PBEsol predicts that the (110) surface of CaPtZn3 (Cmcm) (20.5 Å film) has a work function of 4.01 eV.
r2SCAN predicts that the (11-20) face of InZnPtBa (R3m) (6.7-Å-thick slab) has a work function of 2.85 eV.